| Formula | Symmetry | Case | Method | Remark | Result |
|---|---|---|---|---|---|
| MnP-type IrSi | Pnma | (100) surface, 8.3 Å film | DFT (PBEsol) | - | D(E) averaged from about 0.2 eV below to about 0.2 eV above EF 0.626 states/eV per atom |
| LiRh | P-6m2 | - | DFT (PBEsol) | doubtful | D(E) averaged from about 0.4 eV below to about 0.4 eV above EF 0.665 states/eV per atom |